| compound | space group | system | functional | result |
|---|---|---|---|---|
| monoclinic Ca2Au3Ga2 | C2/m | - | DFT (r2SCAN) | ρλ product along the least favorable axis 29.0 ×10⁻¹⁶ Ω m² |
| tetragonal Sr2RuRhGe2 | P-4m2 | - | DFT (r2SCAN) | Ru 4d electron count per atom (filled states) 7.6; Ru 4d-band center vs. EF (occupied states) -2.33 eV; Rh 4d electron count per atom (filled states) 8.5; Rh 4d-band center vs. EF (occupied states) -2.86 eV; Ge 4s electron count per atom (filled states) 1.5; Ge 4s-band center vs. EF (occupied states) -9.10 eV |
| monoclinic LaRuSn2 | P2_1/m | 99Ru Mössbauer spectrum | DFT (r2SCAN) | ruthenium isomer shift referenced to metallic ruthenium -0.52 mm/s; Ru quadrupole coupling constant -0.43 mm/s; electric field gradient Vzz at Ru -5.59 ×10²¹ V/m²; EFG asymmetry (Ru) 0.45 |
| tetragonal RhPt6Sn | P4/mmm | - | DFT (r2SCAN) | elastic tensor component C11 295 GPa; elastic tensor component C12 201 GPa; elastic tensor component C13 206 GPa; elastic tensor component C33 290 GPa; elastic tensor component C44 67.3 GPa; elastic tensor component C66 79.0 GPa |
| tetragonal potassium tetraperoxotantalate | I-42m | - | DFT (r2SCAN) | electric field gradient Vzz at Ta -27.5 ×10²¹ V/m²; EFG asymmetry (Ta) 0.00; Ta NQCC (absolute value) 2108 MHz; position of the highest-frequency peak in the tantalum NQR spectrum 452 MHz |
| monoclinic RbH2PO4 | P21/m | - | r²SCAN+SOC | hole-band spin splitting 0.00 meV; valence-band spin-splitting coefficient α 0.00 eV Å; conduction-band spin splitting Δc 0.00 meV; conduction-band spin-splitting coefficient α 0.00 eV Å |
| tetragonal Y2MnIr4P3 | P-4m2 | - | DFT (r2SCAN) | ρλ product along the least favorable axis 45.7 ×10⁻¹⁶ Ω m² |
| NaCo2CrF8 | Cmmm | - | r²SCAN+U | electron effective mass 2.90 mₑ |